Simulation summary

Task: estimate the r2SCAN+rVV10 result for a w-Al0.67Sc0.33N(0001) capacitor (W(110) electrodes, shorted, V = 0) (8 cation planes thick, ordered alloy with zigzag chains of the rarer cation, bcc W strained to fit the film, abrupt single-domain model, with 1/3 N removed for each outermost cation at its top interface, polarized away from the top interface) (remark: not checked against measurements; includes any change in the interface's reconstruction).
Answer: energy change from the stoichiometric interface (relative to N2 at 0 K, uncorrected) 2.14 eV per N removed